First-principles data

Crystal & Space group & System & Method & Remark & Result \\
\hline
trigonal Zr$_6$PdTe$_2$ & No. 157 & neutral v$_{\mathrm{Zr}}$ center (11-fold site), calculated in a cell of 27 atoms & HSE & - & density of states within about 0.4 eV of the Fermi energy 0.540 states/eV per atom \\
CsCl-type PdAl & - & Au$_{\mathrm{Pd}}$ center, 1 out of 16 & optB86b-vdW & - & density of states within about 0.4 eV of the Fermi energy 0.328 states/eV per atom \\
tetragonal Ir$_3$Pt & No. 123 & Pd$_{\mathrm{Pt}}$ center, 1 out of 8 & optB88-vdW & - & density of states within about 0.4 eV of the Fermi energy 1.084 states/eV per atom \\
rhombohedral Sc$_2$AuAl$_3$ & No. 166 & neutral Al$_{\mathrm{Sc}}$ center, calculated in a cell of 24 atoms & HSEsol & - & density of states within about 0.4 eV of the Fermi energy 0.500 states/eV per atom \\
rhombohedral Sc$_2$Fe$_3$Ir & No. 166 & Ni$_{\mathrm{Fe}}$ center, 1 out of 12 & r²SCAN & - & density of states within about 0.4 eV of the Fermi energy 0.546 states/eV per atom; spin polarization P close to the Fermi level -26.59 %; total magnetization of the cell 24.92 μB; maximum site-projected spin moment 2.779 μB \\
BaCa3Pd & Pm-3m & Ni substituting for Pd, 1 in 8 & AM05 & - & density of states within about 0.4 eV of the Fermi energy 0.779 states/eV per atom \\
hexagonal ScRh$_6$P$_4$ & No. 174 & Ag$_{\mathrm{Rh}}$ center (11-fold site), 1 out of 18 & r²SCAN & - & density of states within about 0.4 eV of the Fermi energy 0.414 states/eV per atom \\
monoclinic La$_3$Pt$_8$Zn & No. 8 & neutral v$_{\mathrm{Pt}}$ center (site 3 of 4), calculated in a cell of 36 atoms & HSE12s & - & density of states within about 0.4 eV of the Fermi energy 0.374 states/eV per atom \\
tetragonal TiCoGe$_2$ & No. 129 & neutral v$_{\mathrm{Ti}}$ center, calculated in a cell of 32 atoms & r2SCAN+SOC & - & density of states within about 0.4 eV of the Fermi energy 0.536 states/eV per atom \\
ScAg3Zn2 & P63/mmc & W substituting for Sc, 1 in 6 & HSE & - & density of states within about 0.4 eV of the Fermi energy 0.409 states/eV per atom \\
TaMnIrRh & I-4m2 & - & TASK & - & density of states within about 0.4 eV of the Fermi energy 0.530 states/eV per atom; maximum site-projected spin moment 3.964 μB \\
tetragonal ZrPd$_5$Ag$_2$ & No. 139 & neutral Ag$_{\mathrm{Zr}}$ center, calculated in a cell of 32 atoms & r²SCAN & - & density of states within about 0.4 eV of the Fermi energy 0.421 states/eV per atom \\
Hf3Zr3Co4Si6 & Amm2 & Fe substituting for Co (site 2 of 2), 1 in 12 & r²SCAN & - & density of states within about 0.4 eV of the Fermi energy 0.701 states/eV per atom \\
tetragonal Zr$_5$Te$_4$ & No. 87 & Pd$_{\mathrm{Zr}}$ center (12-fold site), 1 out of 15 & GGA-PBEsol & - & density of states within about 0.4 eV of the Fermi energy 0.607 states/eV per atom \\
tetragonal Ca$_5$AuZn$_4$ & No. 123 & neutral v$_{\mathrm{Zn}}$ center (site 1 of 2), calculated in a cell of 40 atoms & GGA-PBEsol & - & density of states within about 0.4 eV of the Fermi energy 0.683 states/eV per atom \\
GeCu2O4 & Fddd & Li substituting for Ge, 1 in 4 & BEEF-vdW & not the ground state & density of states within about 0.4 eV of the Fermi energy 0.455 states/eV per atom; spin polarization P close to the Fermi level 16.13 %; total magnetization of the cell 4.954 μB; maximum site-projected spin moment 0.369 μB \\
trigonal YPd$_3$AuB & No. 162 & neutral v$_{\mathrm{B}}$ center, calculated in a cell of 36 atoms & GGA-PBEsol & - & density of states within about 0.4 eV of the Fermi energy 0.351 states/eV per atom \\
tetragonal Ca$_3$CuN$_2$S & No. 123 & - & HSE & - & density of states within about 0.4 eV of the Fermi energy 0.188 states/eV per atom; spin polarization P close to the Fermi level -99.52 %; maximum site-projected spin moment 0.356 μB \\
tetragonal Au$_4$Cu & No. 139 & In$_{\mathrm{Au}}$ center (next to 8 Au and 4 Cu), 1 out of 20 & GGA-PBEsol & doubtful: the k-mesh, or the interpolation on it, may be too coarse & density of states within about 0.4 eV of the Fermi energy 0.284 states/eV per atom \\
Ti3InN & C2/m & Pb substituting for In, 1 in 6 & r²SCAN & - & density of states within about 0.4 eV of the Fermi energy 0.627 states/eV per atom \\
hexagonal YNbN$_2$ & No. 194 & vanadium replacing Nb, 1 out of 8 & MVS & doubtful: the average over energy may be far from the value at the Fermi level itself, and can even change the other way & density of states within about 0.4 eV of the Fermi energy 0.039 states/eV per atom \\
rhombohedral Sc$_8$CN$_3$S$_3$ & No. 166 & neutral C$_{\mathrm{N}}$ center, calculated in a cell of 60 atoms & r²SCAN & - & density of states within about 0.4 eV of the Fermi energy 0.323 states/eV per atom \\
L12 TaIr$_3$ & - & Mn$_{\mathrm{Ir}}$ center, 1 out of 24 & GGA-PBEsol & - & density of states within about 0.4 eV of the Fermi energy 0.438 states/eV per atom; spin polarization P close to the Fermi level -4.59 %; maximum site-projected spin moment 1.788 μB \\
tetragonal Ti$_2$IrRhNi$_2$Al$_2$ & No. 115 & - & r²SCAN & - & density of states within about 0.4 eV of the Fermi energy 0.757 states/eV per atom \\
cubic Cs$_2$TaI$_6$ & No. 225 & Se$_{\mathrm{I}}$ center, 1 out of 24 & GGA-PBEsol & - & density of states within about 0.4 eV of the Fermi energy 0.622 states/eV per atom \\
orthorhombic Sr$_6$IrRh & No. 38 & neutral C$_{\mathrm{i}}$ center, calculated in a cell of 24 atoms & HSE & - & density of states within about 0.4 eV of the Fermi energy 0.539 states/eV per atom \\
MnFe5Ni6 & P4/mmm & - & SOGGA & - & density of states within about 0.4 eV of the Fermi energy 0.941 states/eV per atom; spin polarization P close to the Fermi level -6.17 %; maximum site-projected spin moment 2.557 μB \\
PdSe2 & Pa-3 & - & HSE & - & density of states within about 0.4 eV of the Fermi energy 0.437 states/eV per atom \\
hexagonal V$_3$C$_2$Si & No. 194 & Al$_{\mathrm{Si}}$ center, 1 out of 8 & HSEsol & - & density of states within about 0.4 eV of the Fermi energy 0.466 states/eV per atom \\
rhombohedral Hf$_6$NO & No. 148 & neutral v$_{\mathrm{Hf}}$ center, calculated in a cell of 32 atoms & r2SCAN+SOC & - & density of states within about 0.4 eV of the Fermi energy 0.571 states/eV per atom \\
orthorhombic Ba$_2$AgGa$_3$ & No. 69 & K$_{\mathrm{Ba}}$ center (next to 2 Ag and 10 Ga), 1 out of 8 & r2SCAN+rVV10 & - & density of states within about 0.4 eV of the Fermi energy 0.636 states/eV per atom \\
trigonal Hf$_2$NiCu$_3$Ga$_2$ & No. 156 & neutral v$_{\mathrm{Ga}}$ center (next to 6 Cu), calculated in a cell of 32 atoms & r2SCAN-L & - & density of states within about 0.4 eV of the Fermi energy 0.485 states/eV per atom \\